First-principles data

RuMo2Se4 [P-1], N on Se's site, site 2i at 0.37 0.63 0.27
functional: r2SCAN with HSE06 band edges
remark: further charges may be stable
zero-phonon energy for electron capture at a centre of charge 0: 0.59 eV
Franck-Condon shift dFC for capture of an electron by a center of charge 0: 0.09 eV
mean phonon energy ħω for electron capture at q = 0: 36 meV
lower-bound estimate of the Huang–Rhys parameter S for electron trapping in charge state 0: 2.5
classical electron capture barrier for charge state 0: 0.69 eV
emission peak energy for radiative electron capture in charge state 0: 0.50 eV

IrSiS [P21/c], As dopant on a S site
functional: r2SCAN with HSE06 band edges
remark: further charges may be stable
charge-state transition level (-1/0) referenced to the VBM: 0.25 eV
charge-state transition level (-1/0) under the CBM: 1.56 eV

PuIn3(110) [Pm-3m], a half layer of In termination above PuIn
functional: DFT-r2SCAN
direction-averaged surface stress (tensile positive): 0.4 N/m

Mn2Co3Al [Cmmm], neutral Mn vacancy, Mn-rich
functional: DFT-r2SCAN
remark: ends as Co on Mn's site beside a vacancy of Co
formation energy before relaxation: 3.98 eV
change in net magnetic moment: 3.2 Bohr magnetons

ordered ScIn0.25Al0.75(100) [Pmma], Sc2Al2 termination above Sc2InAl and, on the other side, Sc2InAl termination above Sc2Al2
functional: DFT-r2SCAN
avg. surface energy γs: 1.25 J m⁻²
mean direction-averaged surface stress (tensile positive): 0.9 N/m

Ba3Lu4O9 [R3], Cl dopant on an O site, crystallographic site 9b, atomic coordinates (0.11, 0.76, 0.47)
functional: DFT-HSE06
remark: further charges may be stable
PL band width W(300 K) for hole capture by the 0 state: 0.53 eV

KLiYF5(010) [P21/c], Li termination above F, F, K, F, F and F, from the bulk band edges
functional: DFT-HSE06
valence band maximum below the vacuum level: 8.94 eV

LaSi10 [P63/mmc], (11-20) surface, ending in LaSi4 over 2 Si
functional: DFT-r2SCAN
work function: 3.68 eV

SbAs3Se6 [P21/m], F on Se's site, site 2e at 0.98 0.25 0.63
functional: r2SCAN+rVV10 with HSE06 band edges
charge-state transition level (-1/+1) referenced to the VBM: 0.67 eV
charge-state transition level (-1/+1) under the CBM: 0.27 eV

Ca4ScZn5 [P4/mmm], (001) surface, ending in Ca over Zn, Ca, Zn, Ca and Zn
functional: DFT-r2SCAN
work function: 3.10 eV

V10Mn(010) [C2/m], V10Mn termination above V10Mn
functional: DFT-r2SCAN
outward relaxation of surface Mn atoms relative to the slab center: -0.11 angstrom

SrBi2O6 [P-31m], neutral Bi vacancy, Bi-rich growth conditions
functional: DFT-r2SCAN
formation energy before relaxation: 11.46 eV
change in net magnetic moment: 1 Bohr magnetons